1. Ho$_{2}$MgGe$_{2}$ in P4/mbm, #127, (201)-oriented surface: r²SCAN work function 3.8 eV
2. PrEu$_{2}$ in I4/mmm, #139, (107)-oriented surface: r²SCAN work function 2.8 eV
3. Co3CuAl4 in P4/mmm, (104) surface: r²SCAN work function 4.8 eV
4. PuPd$_{2}$Si$_{2}$ in I4/mmm, #139, (112)-oriented surface: r²SCAN work function 4.1 eV
5. Nb$_{2}$Co$_{3}$Ge in P6$_{3}$/mmc, #194, (11$\bar{2}$0)-oriented surface, spin polarisation off: GGA-PBEsol work function 4.6 eV
6. La$_{3}$SbSe$_{2}$ in Immm, #71, (010)-oriented surface: r²SCAN work function 2.7 eV
7. ErAgSn$_{2}$ in P4/mmm, #123, (111)-oriented surface: r2SCAN+rVV10 work function 4.1 eV
8. Ta$_{2}$ZnGa$_{5}$ in P$\bar{4}$m2, #115, (112)-oriented surface: r²SCAN work function 4.3 eV
9. Pb$_{5}$Bi$_{3}$ in Amm2, #38, (010)-oriented surface: r2SCAN+rVV10 work function 3.9 eV
10. rhombohedral Sb, (01$\bar{1}$2)-oriented surface: rev-vdW-DF2 work function 4.3 eV [experiment: Sb (rhombohedral, R-3m): work function 4.6 eV]
11. NiAl$_{2}$ in I4/mmm, #139, (314)-oriented surface, spin polarisation off: r²SCAN work function 4.4 eV
12. FeNbSe$_{3}$ in P$\bar{3}$1c, #163, (0001)-oriented surface: r2SCAN+rVV10 work function 4.7 eV
13. Sc3PdAl3Ge2 in P-62m, (10-10) surface: r2SCAN+rVV10 work function 3.4 eV
14. Nb$_{3}$V$_{5}$ in Cmmm, #65, (112)-oriented surface: r²SCAN work function 4.2 eV
15. Zr$_{2}$Se in P6$_{3}$/mmc, #194, (0001)-oriented surface: r²SCAN work function 4.8 eV
16. Hf$_{4}$GaP in P4/mcc, #124, (102)-oriented surface: r2SCAN+rVV10 work function 3.7 eV